Computed values

Task: estimate the HISS result for MgV$_{2}$Ir$_{3}$ in P4/mmm, No. 123.
Answer: density of states within about 0.2 eV of the Fermi level 0.538 states/eV per atom

Task: estimate the r2SCAN result for the (100) PdTi$_{2}$Ge$_{2}$ surface in P4/mbm, No. 127 (t$_{film}$ = 12.8 Å).
Answer: density of states within about 0.2 eV of the Fermi level 0.766 states/eV per atom

Task: estimate the r2SCAN result for Y$_{5}$Ru$_{4}$Ni in P4/mmm, No. 123.
Answer: density of states within about 0.2 eV of the Fermi level 0.490 states/eV per atom

Task: estimate the rMS-RPBEl result for TiV2C in Cmcm.
Answer: density of states within about 0.2 eV of the Fermi level 0.697 states/eV per atom

Task: estimate the BEEF-vdW result for the (110) Au$_{3}$Sn$_{2}$Bi$_{2}$ surface in C2/m, No. 12 (t$_{film}$ = 12.1 Å).
Answer: density of states within about 0.2 eV of the Fermi level 0.444 states/eV per atom

Task: estimate the LDA result for the (111) L12 zirconium trialuminide surface (t$_{film}$ = 9.4 Å).
Answer: density of states within about 0.2 eV of the Fermi level 0.364 states/eV per atom

Task: estimate the optB88-vdW result for the (100) surface of SrCo2Ga2 in P4/nmm (4.2 Å film).
Answer: density of states within about 0.2 eV of the Fermi level 0.812 states/eV per atom, spin polarisation near the Fermi level -12.23 % and largest spin moment on one atom 1.239 μB

Task: estimate the r2SCAN result for Sc5Ir4Pd in P4/mmm (remark: doubtful).
Answer: density of states within about 0.2 eV of the Fermi level 0.261 states/eV per atom

Task: estimate the HISS result for a 2D slab of WSnS$_{4}$ in Pmmn, No. 59 (N = 2 layers).
Answer: density of states within about 0.2 eV of the Fermi level 0.178 states/eV per atom

Q: What does PBEsol give for the (010) Sc$_{3}$In$_{2}$Te$_{6}$ surface in C2/m, No. 12 (t$_{film}$ = 12.3 Å)?
A: The density of states within about 0.2 eV of the Fermi level is 0.426 states/eV per atom.

Task: estimate the HSE12 result for the (100) MnCo$_{4}$Ni$_{4}$ surface in I4/mmm, No. 139 (t$_{film}$ = 3.7 Å).
Answer: density of states within about 0.2 eV of the Fermi level 0.192 states/eV per atom, spin polarisation near the Fermi level -10.70 % and largest spin moment on one atom 3.984 μB

Q: What does HSE06 give for the (110) Ba$_{4}$MgIn surface in P4/mmm, No. 123 (t$_{film}$ = 12.0 Å) (remark: doubtful)?
A: The density of states within about 0.2 eV of the Fermi level is 0.954 states/eV per atom.

Task: estimate the PBEsol result for the (110) surface of Ba3Pb5 in Cmcm (14.0 Å film).
Answer: density of states within about 0.2 eV of the Fermi level 0.543 states/eV per atom

Task: estimate the vdW-DF-cx result for the (100) TiAg$_{4}$ surface in I4/m, No. 87 (t$_{film}$ = 6.4 Å).
Answer: density of states within about 0.2 eV of the Fermi level 0.984 states/eV per atom

Task: estimate the HISS result for the (0001) RhCu$_{3}$Ga$_{3}$ surface in P6$_{3}$/m, No. 176 (t$_{film}$ = 4.1 Å).
Answer: density of states within about 0.2 eV of the Fermi level 0.641 states/eV per atom

Q: What does PBEsol give for LaRh$_{2}$Si$_{2}$N in I4/mmm, No. 139?
A: The density of states within about 0.2 eV of the Fermi level is 0.380 states/eV per atom, the shear modulus (Hill average) is 76.58 GPa, the Young's modulus (Hill average) is 201.1 GPa, the elastic constant C11 is 245.5 GPa, the elastic constant C12 is 145.3 GPa and the elastic constant C13 is 123.7 GPa.

Q: What does HSEsol give for the (100) V$_{2}$WCr$_{3}$ surface in Cmmm, No. 65 (t$_{film}$ = 4.1 Å)?
A: The density of states within about 0.2 eV of the Fermi level is 0.840 states/eV per atom.

Task: estimate the MS1 result for the (100) SrAu$_{2}$Sn$_{2}$ surface in P2$_{1}$/m, No. 11 (t$_{film}$ = 9.5 Å) (remark: doubtful).
Answer: density of states within about 0.2 eV of the Fermi level 0.510 states/eV per atom

Task: estimate the HSE06 result for the (100) SrCa$_{2}$Cu$_{9}$ surface in C2/m, No. 12 (t$_{film}$ = 8.4 Å) (remark: doubtful: the k-mesh, or the interpolation on it, may be too coarse).
Answer: density of states within about 0.2 eV of the Fermi level 0.291 states/eV per atom

Q: What does HSE06 give for Ti$_{2}$Ni$_{2}$Zn$_{3}$ in R$\bar{3}$m, No. 166?
A: The density of states within about 0.2 eV of the Fermi level is 0.297 states/eV per atom.

Task: estimate the PBEsol+SOC result for a thin (010)-oriented layer of Y$_{2}$CuTe (with a thickness of about 11 Å, orientation given in the ordered crystal's own axes).
Answer: density of states within about 0.2 eV of the Fermi level 0.752 states/eV per atom

Q: What does r2SCAN+SOC give for TiNbAu in P4/nmm, No. 129?
A: The density of states within about 0.2 eV of the Fermi level is 0.881 states/eV per atom.

Task: estimate the optB88-vdW result for Sc$_{2}$Pt$_{4}$AlSi in Amm2, No. 38.
Answer: density of states within about 0.2 eV of the Fermi level 0.325 states/eV per atom

Q: What does r2SCAN give for the (100) BaAu surface in Pnma, No. 62 (t$_{film}$ = 16.5 Å)?
A: The density of states within about 0.2 eV of the Fermi level is 0.726 states/eV per atom.